First-principles data

| Compound | Symmetry | Case | Method | Remark | Result |
|---|---|---|---|---|---|
| Si(111), with one H on each top Si atom | - | etch step (*Si)SiI3 + I2(g) → *SiI + SiI4(g) (I2 breaking the last Si-Si back bond; once the site has reacted with 2 HI), 1.15 nm² cell | r2SCAN+rVV10 | other bonds change too; the etchant has already bound at the start; the saddle may be that of another motion | zero-point correction to the activation barrier (from an intermediate) -0.03 eV; change in zero-point energy from the separated reactants to the transition state -0.02 eV |
| the aqueous cleavage of the Ga-O bond of Ga(OH)F(H2O)-OGa(OH)2(H2O) (a cluster model of Ga2O3) by H3PO4 | - | 3 further explicit waters, etchant at 1 mol/L, a path on which the metal first binds the new group | r2SCAN-D4/SMD//B3LYP-D4 | this method missed its lab check; includes the metal's uptake of water; the metal may hold too few waters; forms with a further bridge, which can be much lower, were left out | ΔG of the reactant complex vs. separated reactants (25 °C) -68.1 kJ mol⁻¹; ΔG_TS1 relative to the sum of the isolated reactants (Ga–O bond making, T = 25 °C) -33.5 kJ mol⁻¹; ΔG(separated reactants → intermediate) at 25 °C, with the bond still intact and a new ligand other than water on the metal -78.7 kJ mol⁻¹; free energy of the second transition state (Ga–O bond breaking) relative to the isolated reactants at 25 °C -26.6 kJ mol⁻¹; G(product complex) − G(separated reactants) at 25 °C -72.4 kJ mol⁻¹ |
| amorphous indium gallium oxide with an atomic In:Ga ratio of 1:1 | - | Ga atom (with a share of the trapped electrons; neighbours O at 1.91, 1.93 and 1.94 Å; nearest metal Ga at 2.45 Å; 1.86 Å from the defect) at an O vacancy (charge 0; the missing O was bonded to 3 Ga; nearest metals Ga at 1.4 Å, Ga at 1.9 Å, Ga at 2.3 Å, In at 3.4 Å and Ga at 3.7 Å) | r2SCAN ΔSCF | not checked against measurements; a learned potential made the glass | Ga 2p binding energy relative to the average for gallium in the defect-free film -0.46 eV |
| the gas-phase dissociation AsH(NEt2)2⁻ → As(NEt2)2⁻ + H | - | - | ωB97M-V//ωB97X-D3(BJ) | not checked against measurements; the ion is at best metastable | energy change on dissociation at 0 K 1.36 eV |
| an extra C atom in amorphous TaC | - | in one cell, at the highest saddle of the easiest endless path, with nearby atoms C 1.46, Ta 2.01, Ta 2.04, Ta 2.11 Å away, without zero-point energy | r2SCAN meta-GGA | not checked against measurements; a cell of the glass isn't fully settled; the settled glass's own saddles weren't calculated, which makes the barrier unsure; the chain of hops may not join up in DFT; exchange with the host's own atoms wasn't searched, and may be easier; for H in metallic glasses such barriers are mostly above the measured ones; a learned potential made the glass | E_a,perm per atom (diamond reference) 2.78 eV |
| (101̄0) face of AlN whose topmost Al atoms each carry one NH₂ and whose topmost N atoms each carry one H | - | band of the antisymmetric N-H stretch of hydrogen-bonded NH2 bonded to Al (one mode per cell) at the reacting site before the step N-H* + N-Hf(NH2)3* → (N)2Hf(NH2)2* + NH3 (earlier: HfCl4 binds at N-H and loses Cl as HCl, then NH3 replaces the grafted group's Cl with NH2, releasing HCl (three times)), 0.9 nm² cell | DFT (PBEsol) | another conformer than in r2SCAN+rVV10 | harm. freq. 3438 cm^-1 |
| antipolar orthorhombic (Pbca) HfO2 with Na on 6.25% of the cation sites and compensating vacancies on 4.69% of the O sites | - | stress-free, one quasi-random Hf30Na2O61 cell | DFT (PBEsol) | not checked against measurements | smallest of the three pseudocubic lattice parameters 4.989 Å; intermediate pseudo-cubic cell parameter 5.096 Å; largest of the three pseudocubic cell lengths 5.212 Å |
| amorphous indium gallium oxide with an atomic In:Ga ratio of 3:1 | - | O atom (bonded to 2 In and 1 Ga at 1.90 to 2.07 Å), defect-free, quenched sample 8 | LAK on r2SCAN geometries | such values missed their lab check; a learned potential made the glass | ¹⁷O C_Q 4.13 MHz |
| O_i in a-In-Zn-O (In:Zn = 1:3) | - | at a site where it rests at charge 0 as a peroxide ion, with O bonded to Zn at 1.98 Å, Zn at 2.00 Å, and O bonded to Zn at 1.99 Å, In at 2.14 Å, Fermi level at the conduction band minimum, against ½O2 | HSE06 hybrid DFT | a learned potential made the glass; not checked against measurements, and a related check on crystals missed; a single hole may be bound too weakly; one site in one model; includes a lasting rearrangement of the glass | defect formation energy, q = -1 0.80 eV |
| gas-phase dissociative electron attachment e⁻ + TiCl2(NEtMe) → TiCl(NEtMe)⁻ (rearranged) + Cl | - | - | CCSD(T)//ωB97X-D3(BJ) | not checked against measurements; spin-contaminated | thermodynamic threshold energy at 0 K 4.23 eV |
| Y,W co-doped antipolar orthorhombic Pbca ZrO₂ with 12.5% Y and 6.25% W on the cation sites | - | stress-free, one quasi-random Zr26Y4W2O64 cell | DFT (PBEsol) | not checked against measurements | E − E_Pca2_1 -5.3 meV per formula unit |
| initially bare Ge(100), with buckled dimers (p(2×2)), then modified (added HCl: 6.3 per nm²) | - | recoil ejection of GeHCl2 from the surface, kick along the outward normal to the group GeHCl2 as a whole, which has 1 Ge-Ge bond to the surface and whose Ge lies 1.80 Å below the highest atom, 1.28 nm² cell at 0 K, one trajectory after a recoil of 3.146 eV | r2SCAN molecular dynamics | - | peak restoring force F_max on GeHCl₂ 1.58 eV/Å; height gain of the GeHCl₂ at peak restoring force 0.850 Å; polar ejection angle θ of GeHCl₂ at the moment of escape 49 °; lateral KE of the ejected GeHCl₂ as it comes clear 0.06 eV; rotation-vibration kinetic energy of the GeHCl₂ fragment as it breaks free of the surface 0.05 eV; slab kinetic energy at the moment of GeHCl₂ escape 0.27 eV |
| amorphous In-Ga-Zn oxide (In:Ga:Zn = 3:2:1) | - | O atom (bonded to 2 In and 2 Ga; to 2 In and 1 Ga without the defect; 3.30 Å from the defect) at an O vacancy holding one H (charge -1; as H on metal; the missing O was bonded to 2 In and 1 Ga; nearest metals In at 1.9 Å, In at 2.1 Å, Ga at 2.4 Å, Ga at 3.3 Å and Ga at 3.4 Å) | HSE06 on r2SCAN geometries | such values missed their lab check; a learned potential made the glass; it may ionize in a larger cell; metals trap two of the electrons, and in HSE06 such forms are almost never as stable as charge +1 | ¹⁷O C_Q -2.72 MHz |
| H_i near the Al₂O₃/InP(001) interface with In termination | - | 9.1 Å into the InP from interface 1, the upper cation-terminated (001) face of InP against Al2O3, bonded to 1 P at charge +1, bonded to 1 In at charge -1, Fermi level at the VBM of InP, against H2 molecules | r2SCAN meta-GGA | one site in one model; its depth differs with its charge; not checked against measurements | formation energy (q = -1) 2.39 eV |
| cubic indium phosphide | F4̄3m | C-H pair (C(P)–Hᵢ), in its lowest form at each charge | HSE06 hybrid DFT | - | minimum principal component of the elastic dipole tensor for q = 0 (positive = expansive) -4.8 eV; P_2 (q = 0), elastic dipole tensor eigenvalue with P_1 ≤ P_2 ≤ P_3 (positive for expansion) -4.8 eV; elastic dipole tensor, max. principal value (q = 0, > 0 for expansion) 0.3 eV |
| C-substituted cubic BN (F-43m) ([C] = 2.7×10²¹ cm⁻³, 3.12% of N sites) | - | periodic array of neutral dopants, at the undoped r2SCAN lattice, site symmetry -43m, no spin-orbit coupling | HSE06 on r2SCAN geometries | not checked against measurements; another form is close in energy, and other methods may prefer it | E_V(doped) − E_V(undoped) with the host cores aligned 0.461 eV; spectral weight retained by the valence band edge 83 %; C character of the VBM 12 %; CBM shift upon doping, with host-core alignment 0.119 eV; band-unfolding weight of the CBM state 99 %; C contribution to the conduction band minimum 0.9 % |
| reaction 3 Cu(P(CH3)3)Cp(g) + 3/2 [Al(CH3)2Cl]2(g) → Cu3Al(s) + Al(CH3)2Cp(g) + AlCl3(g) + 2 CpH(g) + 3 P(CH3)3(g) + 2 C2H4(g) + H2(g) | - | - | r2SCAN+rVV10//rev-vdW-DF2 | this method missed its lab check, putting depositions too far uphill | ΔE_el for the reaction 2.96 eV; reaction Gibbs energy at 200 °C with all gaseous species at partial pressures of 1 bar -0.78 eV; reaction Gibbs energy at 300 °C with all gaseous species at partial pressures of 1 bar -1.47 eV; reaction Gibbs energy at 400 °C with all gaseous species at partial pressures of 1 bar -2.13 eV |
| P at the coincidence-site interface formed by Ru(0001) and wurtzite-type AlN(0001̄) with N termination | - | one solute atom per 0.76 nm², matched at 4:3 surface cells, rotated by 30°, AlN strained by 0.5% and 0.5% | DFT (PBEsol) | not checked against measurements; an idealized interface, with no sites tried inside the AlN | ΔE_seg for the most stable segregation site, bulk Ru substitutional reference (negative = attractive) -1.59 eV |
| bilayer of ZrSSe (S-Zr-Se from the bottom) on ZrSe₂ in AbC AcB stacking | - | sites lettered from the bottom, anions in capitals, strained to a common lattice | rev-vdW-DF2 | not checked against measurements | vacuum-aligned VBM (upper-side vacuum) -5.684 eV; CBM vs. vacuum (top surface) -5.380 eV |
| N dangling bond (backed by two Si) near the interface of SiO2 on Si3N4 (model 2) | - | 1.6 Å into the amorphous Si3N4 from interface 2 | HISS | one site in one model; one charge is only metastable; the glass itself may hold the carrier; the same calculation in HSE06 missed its lab check | (+1/0) charge transition level above the VBM of amorphous Si₃N₄ -0.27 eV |
| α-cristobalite SiO₂(101) with 4.9 Q3 silanols (single Si-OH) per nm² | - | reaction O-Ni(acac)* + N2H4 → O-Ni(NHNH2)* + Hacac (co-reactant's ligand exchange; following O-H* + Ni(acac)2 → O-Ni(acac)* + Hacac; the grafted Ni is bonded to one O and one OH of the surface), 1.63 nm² cell | transition-state theory on RPBE//r2SCAN+rVV10 | r2SCAN+rVV10 missed its lab check on barriers; a spin crossing wasn't calculated; this method's largest rise lies between other states | log₁₀ of the first-order rate constant for reaction from the adsorbed state, in s⁻¹, at 300 °C 5.3; log₁₀ of the first-order rate constant for reaction from the adsorbed state, in s⁻¹, at 400 °C 6.5 |
| fluorinated anatase TiO2(101), with 5.2 terminal F and 5.2 bridging F per nm² | - | C atom (bonded to 3 H and C; one of 2 alike) of intact adsorbed iPrOH, coverage 0.86 per nm² | r2SCAN ΔSCF on r2SCAN+rVV10 geometries | its lab check passed, but had no case like this | C 1s core-level binding energy (CLBE, from the surface's pre-adsorption vacuum level, aligned to one measured peak) 291.03 eV |
| fully NH-covered TiN(111), with NH on the N sites that continue the bulk lattice | - | S atom (in CH3O3S, which has no bond to the surface; bonded to 3 O and C) of reacted MeSO3H (split into CH3O3S (with no bond to the surface) and H (on N)), coverage 1.08 per nm² | PBEsol ΔSCF on r2SCAN+rVV10 geometries | its lab check passed, but had no case like this; an idealized termination; other products may be lower; the hole is probably overscreened in this small cell | S 2p3/2 binding energy (referenced to the Fermi level, calibrated to one measured line) 167.62 eV |
| cuprous oxide | Pn3̄m | N substitutional on O (N(O)), net spin 1 μB at charge 0 and 0 μB at charge -1 | r2SCAN meta-GGA | such energies were too low in their lab check | E_em for electron capture at q = 0 (vertical, if radiative) 0.46 eV; Franck-Condon photoionization energy for electron release from charge -1 0.56 eV; vertical emission energy for radiative hole capture at charge state -1 0.24 eV; vertical photoionisation energy for hole release from charge state 0 0.33 eV |